* CaYPd6Au4 [Immm]: r2SCAN+SOC (remark: doubtful: the cell and its end members may not have kept one structure) energy of mixing from CaPd3Au2 and YPd3Au2 in the P6/mmm structure -2.668 meV/atom